the reaction Ru(Me-amd)2(CO)2(g) → Ru(s) + 1/2 C2H4(g) + 4 HCN(g) + 2 CO(g) + 3 CH4(g), Me-amd: N,N'-dimethylacetamidinate; optB88-vdW//rev-vdW-DF2 (remark: this method missed its lab check, putting depositions too far uphill); reaction energy (electronic) 6.13 eV; Gibbs reaction energy at 200 °C, all gases at 1 bar each -0.56 eV; Gibbs reaction energy at 300 °C, all gases at 1 bar each -1.79 eV; Gibbs reaction energy at 400 °C, all gases at 1 bar each -3.01 eV
otherwise clean Ge(001)-2×1, reaction SiH2Cl* → SiH2* + Cl* (decomposition of an adsorbed fragment; the group's Cl moves to a surface Ge atom that is three or more bonds from its site, and its Si atom bonds to a surface Ge atom that is two bonds from its site) at the two atoms of one dimer (Ge-SiH2Cl and Ge-Cl), 2.56 nm² cell; rev-vdW-DF2//r²SCAN+rVV10 (remark: not checked against measurements); reaction energy to the product, at the best site found 0.11 eV
Ge(110) with H termination away from the reaction site, reaction CH3* + H* → CH4(g) (recombinative desorption) at two bonded surface atoms (Ge-CH3 and Sn-H), slab model with a 1.36 nm² lateral cell; HSE06-D3(BJ)//r²SCAN+rVV10 with a CCSD(T) cluster correction (remark: not checked against measurements; the surface rearranged as it relaxed); energy change of reaction, final state = separated products 0.65 eV; ΔEr to the adsorbed product state, prior to desorption 0.48 eV; product desorption energy 0.17 eV
interstitial O at the coincidence interface of Al-terminated θ-CuAl2(001) with TiN(001), Γ = 1/0.72 atoms/nm², 1:4 interface supercell, twisted by 0°, TiN lattice strained 0.3% and 0.3%; RPBE (remark: the same calculation in r2SCAN missed its lab check; an idealized interface, with no sites tried inside the TiN); change in Griffith work of interfacial separation per solute atom (Rice-Wang, negative if embrittling), solute on the CuAl₂ fracture surface -0.42 eV
wurtzite AlN, pair made of an Al-site vacancy and Y substituting for Al, μ_tot(q = -1) = 2 μB, μ_tot(q = -2) = 1 μB, q = -1 in a metastable atomic configuration; r2SCAN (remark: from an extrapolated curve; such barriers missed their lab check, and real ones can be far lower); classical hole capture barrier at charge -2 from the configuration coordinate diagram 1.10 eV
gas-phase dissociative ionization e⁻ + SH(NMe2) → SH⁺ + NMe2 + 2 e⁻; B2GP-PLYP-D3(BJ)//ωB97X-D3(BJ) (remark: not checked against measurements); thermochemical threshold at 0 K 12.74 eV
indium zinc oxide (amorphous, 1 In per 3 Zn), O atom (bonded to 1 In and 3 Zn; 3.20 Å from the defect) at interstitial H (charge -1; as H on metal; nearest metals Zn at 1.6 Å, Zn at 1.8 Å, In at 2.2 Å, Zn at 2.6 Å and Zn at 3.4 Å); r2SCAN (remark: not checked against measurements; a learned potential made the glass; usually not the lowest form at this charge; includes a lasting rearrangement of the glass; without the cell's charged background, about 0.2 eV higher per unit of positive charge; with the core hole its sign may differ); initial-state O 1s core-level binding energy shift relative to the O average in the defect-free film 0.51 eV; defect-induced initial-state shift in the O 1s binding energy of the same atom 0.05 eV
methylated amorphous SiO2 (a model of SiOCH), with 2.8 Si-CH3 and 1.4 OH per nm², carrying the product of O-H* + Mo(NtBu)2(NMe2)2 → O-Mo(NtBu)2(NMe2)* + HNMe2, reaction Mo(NtBu)2(NMe2)* + H2 → MoH(NtBu)2* + HNMe2, 1.45 nm² cell, gas at 10 Pa; transition-state theory on rev-vdW-DF2//r²SCAN+rVV10 (remark: not checked against measurements; one patch of a glass that a learned potential made; the reference surface relaxed to a lower form; the slab may have a lower form); Arrhenius activation energy of the surface reaction starting from the adsorbed state at 250 °C 1.33 eV; log10 of the forward rate constant from the adsorbed state (s⁻¹) at 250 °C -2.2; base-10 logarithm of the reverse rate coefficient in s⁻¹ at 250 °C 0.5; activation energy from the local Arrhenius slope for gaseous product desorption at 250 °C 0.88 eV; log10 k in s⁻¹ for the product desorption step at 250 °C 9.0; log10 of the reaction probability per impingement at T = 250 °C -15.5
gas-phase dissociation HfF4(py)⁻ → HfF3(py) + F⁻, py: pyridine; ωB97M-V//ωB97X-D3(BJ) (remark: not checked against measurements); ΔE of dissociation at 0 K 4.37 eV
gaseous Co(SiH2Cl)Cl; r²SCAN-D4//ωB97X-D3(BJ); energy of the doublet relative to the quartet 0.8 kJ/mol
cleavage of chlorine from surface-bound WO₂Cl₂, with WO₂Cl and Cl both staying adsorbed, on tetragonal WSi₂(112) terminated by silicon; rev-vdW-DF2 (remark: it probably has a faster way to split); breaking W-Cl bond distance at the TS 4.03 angstrom; magnitude of the imaginary frequency at the transition state in the rigid-slab approximation 8 cm-1; net Bader charge on the adsorbate in the activated complex -1.46 e; ZPE correction to Ea,fwd -0.01 eV
wurtzite GaN [P6₃mc, no. 186], Fe substituting for Ga; DD-RSH-CAM (remark: this method missed its lab check); minimum stable charge q_min -1 e
Si(100)-(2×1), with one H on each dimer atom, etch step (*Si)2(*SiH)Si(OH) + H2O(g) + H2O(g) → (*Si)2Si(OH)2 + *SiH2 + H2O(g) (H2O breaking the Si-Si dimer bond, with a second H2O as the proton's relay), 1.18 nm² cell; ωB97M-V//r²SCAN+rVV10 with a CCSD(T) cluster correction (remark: r2SCAN+rVV10 missed its lab check on barriers); reaction barrier with respect to the adsorbed reactant 1.46 eV; saddle-point energy relative to the separated reactants 0.66 eV; reverse activation energy from the adsorbed products 2.00 eV
cubic Al [Fm-3m, no. 225], cleavage fracture on a (111) plane decorated with Rh_Al substitutional defects, Rh coverage 3.63 atoms nm⁻² or 1 per 4 primitive 1×1 cells, no net cell charge, cleavage through a 2.30 Å interlayer gap; RPBE on rescaled r²SCAN geometries (remark: not checked against measurements); change in the work of rigid separation from the pure host value, per rhodium atom 0.36 eV; critical stress σc for rigid cleavage, estimated at the r²SCAN peak-stress opening 12.7 GPa; relative change in maximum cleavage stress with respect to the pristine crystal, estimated at the separation where the r²SCAN traction peaks 17.3 %
Σ9 (111)/(-1-15)[1-10] asymmetric tilt grain boundary in CsCl-type RhAl; r2SCAN; distance from the centre of the largest interstitial void to the nearest atomic nucleus 2.11 angstrom
o-HfO₂ (Pca2₁, polar), (011) film, equibiaxial strain +1%, lowest known unconstrained path from this search for polarization switching in 32 f.u.; r²SCAN+rVV10 (remark: the saddle is unconfirmed); volume per cation site (TS) 32.94 Å^3; calculated energy band gap (at the transition state) 5.1 eV